Calculated properties

dissociation of adsorbed SiH2F into adsorbed SiHF and H on Pt(111) by r²SCAN+rVV10//rev-vdW-DF2 (remark: the same calculation in rev-vdW-DF2 missed its lab check; the saddle is mainly another motion than the bond's breaking) => E_TS − E_IS, with the adsorbed reactant as initial state 0.01 eV
reaction Rh(hfac)(CO)2* → Rh(CO)2* + hfac* on Rh(111) precovered with 0.6 hfac per nm², 1.57 nm² cell, hfac: hexafluoroacetylacetonate by r²SCAN+rVV10//rev-vdW-DF2 (remark: the same calculation in rev-vdW-DF2 missed its lab check on clean surfaces' barriers; the saddle is mainly another motion than the bond's breaking; the slab's lower magnetic state isn't used) => E_TS − E_IS, with the adsorbed reactant as initial state 0.78 eV, E_a,app (from the gas-phase reactant) -3.36 eV, TS energy shift, covered minus clean surface, gas-referenced 0.01 eV
CH3C(C)CH(ads) → CH3CCH(ads) + C(ads) on mixed-terminated (Al/Ru) RuAl(110) by optB88-vdW//rev-vdW-DF2 (remark: the same calculation in rev-vdW-DF2 missed its lab check) => E_TS − E_IS, with the adsorbed reactant as initial state 0.90 eV
the reaction WOF4* → WF4* + O* on Si-terminated tetragonal WSi2(112) precovered with 3.2 N(CH3)2 per nm², 1.24 nm² cell by rev-vdW-DF2 (remark: this method missed its lab check on clean surfaces' barriers; the barrier may be too high, as the path starts above the reactants' lowest state; the surface itself rearranges; a lower path, on which other bonds change too, may exist; only an estimate, as no saddle converged; further bonds break past the saddle) => E_TS − E_IS, with the adsorbed reactant as initial state 0.85 eV
surface step Ru(acac)2(CO)2* → Ru(acac)2(CO)* + CO* on a slab of Ru(0001) carrying 13.2 preadsorbed Al atoms per nm², 1.59 nm² cell, acac: acetylacetonate by RPBE//rev-vdW-DF2 (remark: the surface itself rearranges; the barrier may be far too high, as the path may not begin at the reactant's lowest pose; the search may have missed a lower arrangement of the layer) => E_TS − E_IS, with the adsorbed reactant as initial state 1.41 eV
AlCl2* → AlCl* + Cl* on the Al-terminated D0₂₃ ZrAl3(110) surface by optB88-vdW//rev-vdW-DF2 (remark: the same calculation in rev-vdW-DF2 missed its lab check) => E_TS − E_IS, with the adsorbed reactant as initial state 0.26 eV
reaction AlH(CH3)2Cl* → AlH(CH3)Cl* + CH3* on Al/Cu-terminated η2-CuAl(001) (axes b < c < a) by rev-vdW-DF2 (remark: this method missed its lab check) => E_TS − E_IS, with the adsorbed reactant as initial state 0.21 eV
H transfer from EtCp* to the Ir(100) surface to form cyclo[C(CH2CH2)CHCHCHCH]* and H* by optB88-vdW//rev-vdW-DF2 (remark: the same calculation in rev-vdW-DF2 missed its lab check) => E_TS − E_IS, with the adsorbed reactant as initial state 0.55 eV
the reaction SiHCl3* → SiHCl2* + Cl* on Ru/Si-terminated CsCl-type RuSi(110) precovered with 14.4 Si per nm², 0.97 nm² cell by RPBE//rev-vdW-DF2 (remark: the surface itself rearranges; the reactant is unbound in this method, so this means little) => E_TS − E_IS, with the adsorbed reactant as initial state 0.98 eV
AlH(N(CH3)2)* decomposition to AlH* and N(CH3)2* on the aluminum-terminated (100) surface of NiAl by r²SCAN+rVV10//rev-vdW-DF2 (remark: the same calculation in rev-vdW-DF2 missed its lab check) => E_TS − E_IS, with the adsorbed reactant as initial state 0.86 eV
surface reaction SiIN(CH3)2* → N(CH3)2* + SiI* on tetragonal MoSi2(110) (Mo/Si termination) by RPBE//rev-vdW-DF2 (remark: an adsorbate has partly split) => E_TS − E_IS, with the adsorbed reactant as initial state 0.95 eV
the reaction CH3F* → CH3* + F* on Hf/N-terminated HfN(100) by r²SCAN+rVV10//rev-vdW-DF2 (remark: the same calculation in rev-vdW-DF2 missed its lab check; a structure isn't fully relaxed) => E_TS − E_IS, with the adsorbed reactant as initial state 0.31 eV, E_a,app (from the gas-phase reactant) -0.30 eV
reaction Mo((CH3)3CNH)((CH3)3CN)(NH)* → Mo((CH3)3CNH)((CH3)3CN)N* + H* on Mo/N-terminated β-Mo2N(001) by optB88-vdW//rev-vdW-DF2 (remark: the same calculation in rev-vdW-DF2 missed its lab check) => E_TS − E_IS, with the adsorbed reactant as initial state 0.93 eV
Si2Cl6* → 2 SiCl3* reaction on the mixed nickel/silicon-terminated NiSi(111) carrying 6.9 CO nm⁻², simulation cell of 1.16 nm² in the surface plane by RPBE//rev-vdW-DF2 (remark: the surface itself rearranges; only an estimate, as no saddle converged; the reactant is unbound in this method, so this means little) => E_TS − E_IS, with the adsorbed reactant as initial state 4.11 eV
reaction HCl* → Cl* + H* on Al-terminated γ-TiAl(110) precovered with 11.0 Cl per nm², simulation cell of 1.37 nm² in the surface plane by optB88-vdW//rev-vdW-DF2 (remark: the same calculation in rev-vdW-DF2 missed its lab check on clean surfaces' barriers; the surface itself rearranges; the layer rearranges into a lower form than its reference; the layer has a lower arrangement that the search missed; counts from the reactant's rearranged layer; the top may be too high, as its layer is in a higher form than the reactant's; may include a further rebuilding of the surface; the layer is metastable) => E_TS − E_IS, with the adsorbed reactant as initial state 2.40 eV
the reaction Mo(CH2CHCH2)Cp(CO)2* → Mo(cyclo[CCHCHCHCH])(CH2CHCH2)(CO)2* + H* on Mo(110) precovered with 4.6 O per nm², 1.75 nm² cell by rev-vdW-DF2 (remark: this method missed its lab check on clean surfaces' barriers; the barrier may be too high, as the path starts above the reactants' lowest state) => E_TS − E_IS, with the adsorbed reactant as initial state 1.46 eV, TS energy shift, covered minus clean surface, gas-referenced 0.91 eV
CH2* + NH* formation from CH2NH* on the (210) plane of HfSi with a terminating Si layer (unit cell edges b < c < a) by RPBE//rev-vdW-DF2 => E_TS − E_IS, with the adsorbed reactant as initial state 1.36 eV, E_a,app (from the gas-phase reactant) 0.31 eV
the reaction Co(acac)2* → Co(acac)* + acac* on Si-terminated CoSi2(111) precovered with 16.1 Si per nm², 1.49 nm² cell, acac: acetylacetonate by rev-vdW-DF2 (remark: this method missed its lab check on clean surfaces' barriers; the barrier may be too high, as the path starts above the reactants' lowest state; the program warned about an electronic state) => E_TS − E_IS, with the adsorbed reactant as initial state 0.96 eV, E_a,app (from the gas-phase reactant) -1.01 eV, TS energy shift, covered minus clean surface, gas-referenced 0.38 eV
SiH3CH3* → SiH2CH3* + H* on Si-terminated TaSi2(10-12) with 11.8 Si/nm² preadsorbed, simulation cell of 1.53 nm² in the surface plane by r²SCAN+rVV10//rev-vdW-DF2 (remark: the same calculation in rev-vdW-DF2 missed its lab check on clean surfaces' barriers) => E_TS − E_IS, with the adsorbed reactant as initial state 0.53 eV, E_a,rev (from separately adsorbed products) 1.92 eV, E_a,app (from the gas-phase reactant) 0.13 eV
the reaction Ta(CH3)Cl2* → Ta(CH3)Cl* + Cl* on N-terminated ε-TaN(10-11) by optB88-vdW//rev-vdW-DF2 (remark: the same calculation in rev-vdW-DF2 missed its lab check) => E_TS − E_IS, with the adsorbed reactant as initial state 0.22 eV
dissociation of adsorbed CH3 into CH2* and H* on Si-terminated Mo5Si3(110) by RPBE//rev-vdW-DF2 (remark: the barrier may be too low, as DFT didn't follow the whole path) => E_TS − E_IS, with the adsorbed reactant as initial state 0.92 eV
Co(CO)3(NO)* → Co(CO)2(NO)* + CO* on the Co/Si-terminated CoSi(100) surface with 20.5 preadsorbed Co atoms/nm², simulation cell of 1.17 nm² in the surface plane by rev-vdW-DF2 (remark: this method missed its lab check on clean surfaces' barriers; an adsorbed state may be short-lived; it may split as it lands) => E_TS − E_IS, with the adsorbed reactant as initial state 0.08 eV
surface reaction SiCl2N(CH3)2(a) → N(CH3)2(a) + SiCl2(a) on (Sc,Si)-terminated ScSi(010) in the c < a < b axis convention by RPBE//rev-vdW-DF2 (remark: further bonds break past the saddle) => E_TS − E_IS, with the adsorbed reactant as initial state 0.86 eV
the reaction CH3N(CH3)CH2CH2NCH3* → CH3N(CH3)CH2CH2NCH2* + H* on Al-terminated Ni2Al3(10-11) by RPBE//rev-vdW-DF2 (remark: the barrier may be too low, as DFT didn't follow the whole path) => E_TS − E_IS, with the adsorbed reactant as initial state 1.06 eV
SiHCl3* → SiHCl2* + Cl* on F-precovered, Si-terminated NbSi2(10-12) (11.7 F/nm²), simulation cell of 1.53 nm² in the surface plane by RPBE//rev-vdW-DF2 (remark: the surface itself rearranges; the layer rearranges into a lower form than its reference; the layer has a lower arrangement that the search missed; the barrier may be too high, as the path starts above the reactants' lowest state; counts from the reactant's rearranged layer; the top may be too high, as its layer is in a higher form than the reactant's; may include a further rebuilding of the surface; the reactant is unbound in this method, so this means little) => E_TS − E_IS, with the adsorbed reactant as initial state 2.02 eV
dissociation of adsorbed Si2Cl6 into adsorbed SiCl2SiCl3 and Cl on the Si-terminated C54-TiSi2(111) surface precovered with 1.7 C6H6/nm², simulation cell of 1.82 nm² in the surface plane by optB88-vdW//rev-vdW-DF2 (remark: the same calculation in rev-vdW-DF2 missed its lab check on clean surfaces' barriers) => E_TS − E_IS, with the adsorbed reactant as initial state 0.37 eV, E_a,app (from the gas-phase reactant) -0.62 eV
Si2H6* → SiH3SiH2* + H* on Br-precovered, Si-terminated Mo3Si(110) (7.4 Br/nm²), simulation cell of 1.35 nm² in the surface plane by r²SCAN+rVV10//rev-vdW-DF2 (remark: the same calculation in rev-vdW-DF2 missed its lab check on clean surfaces' barriers; the layer rearranges into a higher form than its reference, and a lower one may exist) => E_TS − E_IS, with the adsorbed reactant as initial state 0.89 eV, E_a,app (from the gas-phase reactant) 0.57 eV
ring opening of adsorbed cyclo[CCHCHCHCHCH] to CHCHCHCHCCH* on W(110) by RPBE//rev-vdW-DF2 => E_TS − E_IS, with the adsorbed reactant as initial state 0.73 eV